{"compound": "MgRuIrGe (110)", "space_group": "F-43m", "system": "6.4 Å film", "method": "WC", "electron work function [eV]": 4.5}
{"compound": "SrAu4ZnIn", "system": "(100) thin film, about 7 Å thick, with Cu for the outermost Au", "method": "PBEsol", "electron work function [eV]": 4.0}
{"compound": "Sc6In2N (111)", "space_group": "Fm-3m", "system": "10.3 Å film", "method": "PBEsol", "electron work function [eV]": 3.9}
{"compound": "Ti4GeSi", "space_group": "P4/mcc", "system": "(101) surface, 3.9 Å film", "method": "PBEsol", "electron work function [eV]": 3.9}
{"compound": "BaIn4Ge2 (001)", "space_group": "P4_2/mnm", "system": "11.2 Å film", "method": "r2SCAN", "electron work function [eV]": 3.8}
{"compound": "CuInSn (11-20)", "space_group": "R-3m", "system": "8.9 Å film", "method": "HSE06", "electron work function [eV]": 4.2}
{"compound": "HfPt7 (100)", "space_group": "I4/mmm", "system": "7.9 Å film", "method": "HSE06", "electron work function [eV]": 5.0}
{"compound": "CaNbRh2 (110)", "space_group": "P4/mmm", "system": "6.7 Å film", "method": "r2SCAN", "electron work function [eV]": 3.6}
{"compound": "NiCuAl2", "space_group": "P4/mmm", "system": "(110) surface, 6.1 Å film", "method": "PBEsol", "electron work function [eV]": 4.7}
{"compound": "MgCu2 (10-10)", "space_group": "P6_3/mmc", "system": "8.5 Å film", "method": "HSE06", "electron work function [eV]": 3.6}
{"compound": "Ag7In6 (10-11)", "space_group": "R-3m", "system": "4.8 Å film", "method": "r2SCAN", "electron work function [eV]": 4.2}
{"compound": "Ru (0001)", "space_group": "R-3m", "system": "17.1 Å film", "measured": "Ru (P63/mmc): work function = 5.52 eV (single crystal, (0001) face, photoemission)", "method": "OFR2", "electron work function [eV]": 5.0}
{"compound": "AuCu3 (100)", "space_group": "I4/mmm", "system": "3.7 Å film", "method": "PBEsol", "remark": "doubtful", "electron work function [eV]": 5.0}
{"compound": "TaPt", "space_group": "P4/nmm", "system": "(110) surface, 11.8 Å film", "method": "SCAN+rVV10", "electron work function [eV]": 4.9}
{"compound": "CaZrIr2 (110)", "space_group": "P4/mmm", "system": "11.4 Å film", "method": "PBEsol", "electron work function [eV]": 3.8}
{"compound": "ZrPdAg (110)", "space_group": "I4mm", "system": "12.3 Å film", "method": "HSE06", "electron work function [eV]": 4.2}
{"compound": "Au5Cu", "system": "(100) film, about 10 Å thick, with Pd for the outermost Au", "method": "BEEF-vdW", "electron work function [eV]": 5.2}
{"compound": "Ru2IrSi3 (110)", "space_group": "P4/mmm", "system": "4.2 Å film", "method": "HSEsol", "electron work function [eV]": 5.1}
{"compound": "ordered ZrNi2In0.5Ga0.5 (10-10)", "space_group": "P-3m1", "system": "10.8 Å film", "method": "vdW-DF2", "electron work function [eV]": 4.2}
{"compound": "HfTaN2", "space_group": "P-3m1", "system": "(10-10) surface, 5.2 Å film", "method": "HSE06", "electron work function [eV]": 4.2}
{"compound": "TaW2Mo (110)", "space_group": "P4mm", "system": "6.7 Å film", "method": "r2SCAN+D3(BJ)-ATM", "electron work function [eV]": 4.8}
{"compound": "ZrAuGa (11-20)", "space_group": "P6_3mc", "system": "6.5 Å film", "method": "HSE03", "electron work function [eV]": 4.6}
{"compound": "Fe4Pd4Ni (001)", "space_group": "I4/mmm", "system": "7.2 Å film", "method": "SOGGA", "electron work function [eV]": 4.5}
{"compound": "Y3Co2Ni (110)", "space_group": "P4/mmm", "system": "4.7 Å film", "method": "r2SCAN+rVV10", "electron work function [eV]": 2.8}